At the r²SCAN+D4 level, C2H6N10S2 [P-1] shows a calculated E$_{gap}$ of 2.55 eV. At the GW (G0W0@r²SCAN) level, ScZn$_{3}$AlO$_{6}$ [R3m] (at 1.5 GPa) shows a calculated E$_{gap}$ of 4.18 eV.